Q: What does optPBE-vdW give for Cd on the Pd site (site 1 of 2) in Au$_3$Pd$_4$Y [Pmma, no. 51] (1 in 16) (remark: doubtful: it includes the strain energy of another functional's geometry)?
A: The energy of substitution is 0.18 eV.

Q: What does r²SCAN give for Al on the Ga site (site 3 of 3) in Ga$_4$ZnCu$_3$Ca$_2$ [P-4m2, no. 115] (1 in 16) (remark: doubtful: the cells may differ in a second way, such as a distortion that only some of them made, so their differences needn't come from the stated change)?
A: The energy of substitution is 0.29 eV.

Q: What does PBEsol give for NiNa$_2$Se$_2$ [Cmc2$_1$, no. 36]?
A: The formation enthalpy is -0.72 eV atom⁻¹.

Q: What does LDA give for rhombohedral Cr₂MoVO₆ [R3]?
A: The density of electronic states g(E) within roughly 0.4 eV on either side of the Fermi level is 0.470 states/eV per atom, the spin polarization near the Fermi level is -45.53 % and the largest atomic spin magnetic moment is 1.785 μ_B.

Task: estimate the PBEsol result for neutral Sb on the As site in In$_4$N$_2$AsSb [Pmm2, no. 25] (32-atom cell).
Answer: density of electronic states g(E) within roughly 0.4 eV on either side of the Fermi level 0.312 states/eV per atom

Task: estimate the PET-OMat-S (machine-learned potential) result for InGa3AsSb3 [R3m].
Answer: bulk modulus 43 GPa

Task: estimate the PBEsol result for a neutral P vacancy in GaPSSe$_3$ [P1, no. 1] (36-atom cell).
Answer: total magnetization of the cell 0.998 μ_B and largest atomic spin magnetic moment 0.195 μ_B

Q: What does GAM give for Si on the Sb site in MnFrSb [P4/nmm, no. 129] (1 in 8)?
A: The total magnetization of the cell is 0.986 μ_B and the largest atomic spin magnetic moment is 4.198 μ_B.

Task: estimate the MACE-MPA-0 (machine-learned potential) result for Al$_4$InP$_4$As [Imm2, no. 44].
Answer: θ$_D$^el 417.8 K

Task: estimate the PBEsol result for a neutral As vacancy (site 2 of 3) in In$_6$NAs$_5$ [Cm, no. 8] (36-atom cell, from the pure elements).
Answer: energy of formation 1.76 eV

Q: What does r2SCAN+rVV10 give for the (11-20) facet of NiPtF$_2$ [R-3m, no. 166] (4.2 Å film) (remark: doubtful)?
A: The spin polarization near the Fermi level is -61.84 %.

Task: estimate the MS1 result for the (11-20) facet of ZnPtBa [P-6m2, no. 187] (17.5 Å film).
Answer: density of electronic states g(E) within roughly 0.2 eV on either side of the Fermi level 0.361 states/eV per atom